Simulation summary

PET-OMat-S (machine-learned potential) predicts that the (111) surface plane of fluorite-type cobalt disilicide (film 12.3 angstroms in thickness) has a surface energy γ of 1.28 J m⁻².